Computed values

At the r²SCAN+D3(BJ) level, TiPt2S2Se4 in P3m1 shows a density of states within about 0.2 eV of the Fermi level of 0.211 states/eV per atom.

At the HSE06 level, CoPd3 in Cmmm, orthorhombic shows a density of states within about 0.2 eV of the Fermi level of 0.386 states/eV per atom, a spin polarisation near the Fermi level of -45.86 % and a largest spin moment on one atom of 2.492 μB. In experiments on CoPd3 (phase not stated), the ordered moment is 1.92 μB (for Co, neutron diffraction).

According to r²SCAN+rVV10, Ca2Ir2Al in Immm, orthorhombic (+1.5% uniaxial strain along [001]) has a density of states within about 0.2 eV of the Fermi level of 0.429 states/eV per atom.

At the r²SCAN+D3(BJ)-ATM level, Sc5Cu4Al in P4/mmm, tetragonal shows a density of states within about 0.2 eV of the Fermi level of 0.650 states/eV per atom.

At the HSE06 level, Sc4AsTe3 in Cmmm, orthorhombic shows a density of states within about 0.2 eV of the Fermi level of 0.393 states/eV per atom.

According to PBEsol, Zr4Te5S in C2/m, monoclinic (-1.5% biaxial strain in the (010) plane) (remark: doubtful) has a density of states within about 0.2 eV of the Fermi level of 0.357 states/eV per atom.

According to r2SCAN, β-dimolybdenum nitride (+0.8% uniaxial strain along [110]) has a density of states within about 0.2 eV of the Fermi level of 0.667 states/eV per atom, an energy relative to the unstrained cell of 0.917 meV/atom and a uniaxial stress, positive in tension of 3.181 GPa.

According to r2SCAN, Nb3Ga4 in Immm, orthorhombic has a density of states within about 0.2 eV of the Fermi level of 0.423 states/eV per atom, a shear modulus (Hill average) of 72.70 GPa, a Young's modulus (Hill average) of 188.6 GPa, a Poisson's ratio (Hill average) of 0.297, a longitudinal speed of sound in a polycrystal of 5.582 km/s and a transverse speed of sound in a polycrystal of 2.998 km/s.